Calculated properties

compound; case; theory; remark; result
the reaction CH3CH2CH3* → CH3CH2CH2* + H* on Si-terminated PtSi(011) (axes b < a < c); -; harmonic transition-state theory on rev-vdW-DF2; this method missed its lab check on barriers; "log10(kf/s⁻¹) at 200 °C 0.0; log10(kf/s⁻¹) at 300 °C 2.0; log10(kf/s⁻¹) at 400 °C 3.4; log10 of the reverse rate constant in s⁻¹ at 300 °C, per site at unit coverages -6.4; log10 of the fraction of gas-phase collisions with the surface that lead to reaction at 300 °C -10.5"
surface reaction SiHCl(ads) → SiCl(ads) + H(ads) on C49-TiSi2(021) with Si termination (lattice parameters a < c < b); -; harmonic transition-state theory on rev-vdW-DF2; this method missed its lab check on barriers; "log10(kf/s⁻¹) at 200 °C 11.1; log10(kf/s⁻¹) at 300 °C 11.5; log10(kf/s⁻¹) at 400 °C 11.7; log10 of the reverse rate constant in s⁻¹ at 300 °C, per site at unit coverages 7.0"
the reaction Ru(dmbd)(CO)3* → Ru(dmbd)(CO)2* + CO* on Ru(0001) precovered with 0.6 dmbd per nm²; 1.59 nm² cell, dmbd: 2,3-dimethylbutadiene; harmonic transition-state theory on r2SCAN+rVV10//rev-vdW-DF2; "the same calculation in rev-vdW-DF2 missed its lab check on clean surfaces' barriers; a ligand is bound by another atom than usual; may be too fast, as any rise to the separated fragments isn't counted"; "log10(kf/s⁻¹) at 200 °C 10.9; log10(kf/s⁻¹) at 300 °C 11.2; log10(kf/s⁻¹) at 400 °C 11.4"
decomposition of adsorbed SiO to O and Si adatoms over nickel-terminated delta-Ni2Si(100) (lattice constants ordered b < a < c); -; harmonic transition-state theory on RPBE//rev-vdW-DF2; -; "log10(kf/s⁻¹) at 200 °C 5.7; log10(kf/s⁻¹) at 300 °C 7.0; log10(kf/s⁻¹) at 400 °C 7.9; log10 of the fraction of gas-phase collisions with the surface that lead to reaction at 300 °C 0.0"
reaction HCl* → Cl* + H* on Si-terminated tetragonal MoSi2(112) precovered with 4.8 Cl per nm²; 1.24 nm² cell; harmonic transition-state theory on RPBE//rev-vdW-DF2; "the surface itself rearranges; the layer rearranges into a higher form than its reference, and a lower one may exist; the reactant is unbound in this method, so this means little"; "log10(kf/s⁻¹) at 200 °C 5.2; log10(kf/s⁻¹) at 300 °C 6.5; log10(kf/s⁻¹) at 400 °C 7.4"
the reaction AlH2(N(CH3)3)* → AlH(N(CH3)3)* + H* on Al/Ir-terminated IrAl(110); -; harmonic transition-state theory on r2SCAN+rVV10//rev-vdW-DF2; "the same calculation in rev-vdW-DF2 missed its lab check on barriers; a bond is so stretched that an adsorbate may be little more than its pieces"; "log10(kf/s⁻¹) at 200 °C 11.2; log10(kf/s⁻¹) at 300 °C 11.5; log10(kf/s⁻¹) at 400 °C 11.8; log10 of the reverse rate constant in s⁻¹ at 300 °C, per site at unit coverages 8.1"
dissociation of CH3NH2* into CH3NH* and H* on the Si-terminated HfSi(210) surface (lattice parameters b < c < a); -; harmonic transition-state theory on RPBE//rev-vdW-DF2; -; "log10(kf/s⁻¹) at 200 °C 1.7; log10(kf/s⁻¹) at 300 °C 3.6; log10(kf/s⁻¹) at 400 °C 5.0; log10 of the reverse rate constant in s⁻¹ at 300 °C, per site at unit coverages 8.4; log10 of the fraction of gas-phase collisions with the surface that lead to reaction at 300 °C -5.5"
NH3* + F* -> NH2* + HF* step on the Al-terminated RuAl(100) slab; -; harmonic transition-state theory on RPBE//rev-vdW-DF2; a lower minimum lies just before the saddle; "log10 k_fwd (s⁻¹ per site, unit coverages) at 200 °C -5.1; log10 k_fwd (s⁻¹ per site, unit coverages) at 300 °C -2.1; log10 k_fwd (s⁻¹ per site, unit coverages) at 400 °C 0.1"
reaction NiCp2* → Ni(Cp)* + (Cp)* on Ni/Si-terminated NiSi(111) precovered with 1.9 (Cp) per nm²; 1.54 nm² cell; harmonic transition-state theory on r2SCAN+rVV10//rev-vdW-DF2; "the same calculation in rev-vdW-DF2 missed its lab check on clean surfaces' barriers; DFT didn't follow the whole path; may be too fast, as any rise to the separated fragments isn't counted"; "log10(kf/s⁻¹) at 200 °C 1.9; log10(kf/s⁻¹) at 300 °C 3.9; log10(kf/s⁻¹) at 400 °C 5.2"
reaction Zn(Me-amd)* → Zn* + Me-amd* on Ni(111); Me-amd: N,N'-dimethylacetamidinate; harmonic transition-state theory on rev-vdW-DF2; this method missed its lab check on barriers; "log10(kf/s⁻¹) at 200 °C 10.4; log10(kf/s⁻¹) at 300 °C 10.6; log10(kf/s⁻¹) at 400 °C 10.7; log10 of the reverse rate constant in s⁻¹ at 300 °C, per site at unit coverages 7.0"
the reaction W(CH3)3* → W(CH3)2* + CH3* on W(110); -; harmonic transition-state theory on optB88-vdW//rev-vdW-DF2; the same calculation in rev-vdW-DF2 missed its lab check on barriers; "log10(kf/s⁻¹) at 200 °C 10.8; log10(kf/s⁻¹) at 300 °C 11.1; log10(kf/s⁻¹) at 400 °C 11.4; log10 of the reverse rate constant in s⁻¹ at 300 °C, per site at unit coverages 4.0"
SiCl(a) → Cl(a) + Si(a) dissociation step on the Rh(111) facet; -; harmonic transition-state theory on r2SCAN+rVV10//rev-vdW-DF2; "the same calculation in rev-vdW-DF2 missed its lab check on barriers; the slab's lower magnetic state isn't used"; "log10(kf/s⁻¹) at 200 °C 4.2; log10(kf/s⁻¹) at 300 °C 5.6; log10(kf/s⁻¹) at 400 °C 6.7; log10 of the reverse rate constant in s⁻¹ at 300 °C, per site at unit coverages 6.0"
the reaction cyclo[CH(SiH)CHCHCHCH]* → (Cp)* + SiH* on Si-terminated IrSi(011) (axes b < a < c); -; harmonic transition-state theory on RPBE//rev-vdW-DF2; the saddle has no imaginary mode on a rigid slab; "log10(kf/s⁻¹) at 200 °C 8.9; log10(kf/s⁻¹) at 300 °C 9.6; log10(kf/s⁻¹) at 400 °C 10.1; log10 of the reverse rate constant in s⁻¹ at 300 °C, per site at unit coverages 9.2"
the reaction Cu(acac)2* → Cu(CH3C(O)CHC(CH2)O)(acac)* + H* on Al-terminated θ-CuAl2(001) precovered with 1.6 acac per nm²; 1.83 nm² cell, acac: acetylacetonate; harmonic transition-state theory on optB88-vdW//rev-vdW-DF2; "the same calculation in rev-vdW-DF2 missed its lab check on clean surfaces' barriers; the surface itself rearranges; the layer rearranges into a higher form than its reference, and a lower one may exist; it may split as it lands; may be too fast, as any rise to the separated fragments isn't counted"; "log10(kf/s⁻¹) at 200 °C 2.7; log10(kf/s⁻¹) at 300 °C 4.3; log10(kf/s⁻¹) at 400 °C 5.5"
SiCl2F2(ads) → SiCl2F(ads) + F(ads) on Si-terminated NiSi2(111); -; harmonic transition-state theory on RPBE//rev-vdW-DF2; "DFT didn't follow the whole path; the reactant is unbound in this method, so this means little"; "log10(kf/s⁻¹) at 200 °C -0.7; log10(kf/s⁻¹) at 300 °C 1.5; log10(kf/s⁻¹) at 400 °C 3.1"
HCOOH* dissociation into HCO* and OH* on Mo(321); -; harmonic transition-state theory on RPBE//rev-vdW-DF2; -; "log10(kf/s⁻¹) at 200 °C 7.7; log10(kf/s⁻¹) at 300 °C 8.6; log10(kf/s⁻¹) at 400 °C 9.3; log10 of the reverse rate constant in s⁻¹ at 300 °C, per site at unit coverages -6.4; log10 of the fraction of gas-phase collisions with the surface that lead to reaction at 300 °C -0.1"
reaction Al(iPr-amd)Cl* → AlCl* + iPr-amd* on Al/Ni-terminated NiAl(110); iPr-amd: N,N'-diisopropylacetamidinate; harmonic transition-state theory on rev-vdW-DF2; "this method missed its lab check on barriers; the saddle has no imaginary mode on a rigid slab; DFT didn't follow the whole path"; "log10(kf/s⁻¹) at 200 °C 0.7; log10(kf/s⁻¹) at 300 °C 2.5; log10(kf/s⁻¹) at 400 °C 3.7; log10 of the reverse rate constant in s⁻¹ at 300 °C, per site at unit coverages 8.1"
reaction SiOC(CH3)(CHC(CH3)(O))* → acac* + Si* on Co/Si-terminated CoSi(100); acac: acetylacetonate; harmonic transition-state theory on RPBE//rev-vdW-DF2; -; "log10(kf/s⁻¹) at 200 °C 5.3; log10(kf/s⁻¹) at 300 °C 6.7; log10(kf/s⁻¹) at 400 °C 7.7; log10 of the reverse rate constant in s⁻¹ at 300 °C, per site at unit coverages 6.7"
elementary step cyclo[CH2CH2CHCHCH]* → CpH* + H* over Ir(211); -; harmonic transition-state theory on optB88-vdW//rev-vdW-DF2; the same calculation in rev-vdW-DF2 missed its lab check on barriers; "log10(kf/s⁻¹) at 200 °C 10.8; log10(kf/s⁻¹) at 300 °C 11.0; log10(kf/s⁻¹) at 400 °C 11.2; log10 of the reverse rate constant in s⁻¹ at 300 °C, per site at unit coverages 4.5"
formation of NH* and adsorbed atomic carbon from CNH* on Ru/Si-terminated RuSi(110) (structure type CsCl); -; harmonic transition-state theory on r2SCAN+rVV10//rev-vdW-DF2; the same calculation in rev-vdW-DF2 missed its lab check on barriers; "log10(kf/s⁻¹) at 200 °C -9.5; log10(kf/s⁻¹) at 300 °C -6.0; log10(kf/s⁻¹) at 400 °C -3.5; log10 of the reverse rate constant in s⁻¹ at 300 °C, per site at unit coverages -4.0"
the reaction CH2N* → CH2* + N* on Si-terminated TaSi2(10-12); -; harmonic transition-state theory on optB88-vdW//rev-vdW-DF2; "the same calculation in rev-vdW-DF2 missed its lab check on barriers; the surface itself rearranges"; "log10(kf/s⁻¹) at 200 °C 4.3; log10(kf/s⁻¹) at 300 °C 5.8; log10(kf/s⁻¹) at 400 °C 6.9; log10 of the reverse rate constant in s⁻¹ at 300 °C, per site at unit coverages 0.0"
reaction AlH2(Cp)* → AlH(Cp)* + H* on Al-terminated γ-TiAl(110); -; harmonic transition-state theory on r2SCAN+rVV10//rev-vdW-DF2; "the same calculation in rev-vdW-DF2 missed its lab check on barriers; a bond is so stretched that an adsorbate may be little more than its pieces; the saddle has no imaginary mode on a rigid slab; the path may not begin at the reactant's pose; the slab's lower magnetic state isn't used"; "log10(kf/s⁻¹) at 200 °C 10.5; log10(kf/s⁻¹) at 300 °C 10.9; log10(kf/s⁻¹) at 400 °C 11.2"
Mo(OH)Cl4* → MoCl4* + OH* on the Mo/N-terminated β-Mo2N(001) surface; -; harmonic transition-state theory on rev-vdW-DF2; this method missed its lab check on barriers; "log10(kf/s⁻¹) at 200 °C 3.9; log10(kf/s⁻¹) at 300 °C 5.5; log10(kf/s⁻¹) at 400 °C 6.6; log10 of the reverse rate constant in s⁻¹ at 300 °C, per site at unit coverages 2.7"
the reaction C2H4* → CH2CH* + H* on Si-terminated NbSi2(10-12); -; harmonic transition-state theory on optB88-vdW//rev-vdW-DF2; the same calculation in rev-vdW-DF2 missed its lab check on barriers; "log10(kf/s⁻¹) at 200 °C 5.1; log10(kf/s⁻¹) at 300 °C 6.6; log10(kf/s⁻¹) at 400 °C 7.6; log10 of the reverse rate constant in s⁻¹ at 300 °C, per site at unit coverages 4.5; log10 of the fraction of gas-phase collisions with the surface that lead to reaction at 300 °C -1.4"
CH3* + SiH* formation from SiHCH3* on the (210) plane of TiSi with a terminating Si layer (unit cell edges b < c < a); -; harmonic transition-state theory on optB88-vdW//rev-vdW-DF2; the same calculation in rev-vdW-DF2 missed its lab check on barriers; "log10(kf/s⁻¹) at 200 °C 0.3; log10(kf/s⁻¹) at 300 °C 2.5; log10(kf/s⁻¹) at 400 °C 4.0; log10 of the reverse rate constant in s⁻¹ at 300 °C, per site at unit coverages 9.1"
elementary step SiH3SiH2SiH2* + * → SiH2SiH2* + SiH3* on Si-terminated Mo5Si3(110); -; harmonic transition-state theory on optB88-vdW//rev-vdW-DF2; "the same calculation in rev-vdW-DF2 missed its lab check on barriers; a bond is so stretched that an adsorbate may be little more than its pieces"; "log10(kf/s⁻¹) at 200 °C 10.7; log10(kf/s⁻¹) at 300 °C 11.0; log10(kf/s⁻¹) at 400 °C 11.2"
AlBrCl(ads) → AlCl(ads) + Br(ads) on Al-terminated Al3Ti(110); -; harmonic transition-state theory on rev-vdW-DF2; this method missed its lab check on barriers; "log10(kf/s⁻¹) at 200 °C 9.5; log10(kf/s⁻¹) at 300 °C 10.0; log10(kf/s⁻¹) at 400 °C 10.4; log10 of the reverse rate constant in s⁻¹ at 300 °C, per site at unit coverages 12.3"
SiF3(ads) → SiF2(ads) + F(ads) on Si-terminated Mo3Si(110); -; harmonic transition-state theory on r2SCAN+rVV10//rev-vdW-DF2; the same calculation in rev-vdW-DF2 missed its lab check on barriers; "log10(kf/s⁻¹) at 200 °C 7.1; log10(kf/s⁻¹) at 300 °C 8.1; log10(kf/s⁻¹) at 400 °C 8.7; log10 of the reverse rate constant in s⁻¹ at 300 °C, per site at unit coverages 11.4"
decomposition of chemisorbed or physisorbed CH3CH2CH2CH to surface-bound CH3CH2CH2C and H on Al/Sc-terminated Al3Sc(111); -; harmonic transition-state theory on rev-vdW-DF2; this method missed its lab check on barriers; "log10(kf/s⁻¹) at 200 °C 1.6; log10(kf/s⁻¹) at 300 °C 3.7; log10(kf/s⁻¹) at 400 °C 5.1; log10 of the reverse rate constant in s⁻¹ at 300 °C, per site at unit coverages 7.1"
the reaction TaBr5* + H* → TaBr4* + HBr* on Al-terminated Al3Ta(110); -; harmonic transition-state theory on optB88-vdW//rev-vdW-DF2; "the same calculation in rev-vdW-DF2 missed its lab check on barriers; close to its periodic image, so may depend on the cell's size; probably too high; only an estimate, as no saddle converged"; "log10 k_fwd (s⁻¹ per site, unit coverages) at 200 °C 10.0; log10 k_fwd (s⁻¹ per site, unit coverages) at 300 °C 10.9; log10 k_fwd (s⁻¹ per site, unit coverages) at 400 °C 11.5; log10 of the reverse rate constant in s⁻¹ at 300 °C, per site at unit coverages 11.8"
reaction Zn(C2H5)(dmap)* → Zn(C2H5)* + dmap* on Cu(111); dmap: 1-dimethylamino-2-propoxide; harmonic transition-state theory on rev-vdW-DF2; "this method missed its lab check on barriers; DFT didn't follow the whole path"; "log10(kf/s⁻¹) at 200 °C 9.6; log10(kf/s⁻¹) at 300 °C 10.1; log10(kf/s⁻¹) at 400 °C 10.5; log10 of the reverse rate constant in s⁻¹ at 300 °C, per site at unit coverages 8.3; log10 of the fraction of gas-phase collisions with the surface that lead to reaction at 300 °C 0.0"
elementary step *PF → *F + *P on the Al/Rh-terminated (110) surface of RhAl; -; harmonic transition-state theory on rev-vdW-DF2; "this method missed its lab check on barriers; the path may rise further; only an estimate, as no saddle converged"; "log10(kf/s⁻¹) at 200 °C 10.2; log10(kf/s⁻¹) at 300 °C 10.6; log10(kf/s⁻¹) at 400 °C 10.9; log10 of the reverse rate constant in s⁻¹ at 300 °C, per site at unit coverages 9.3"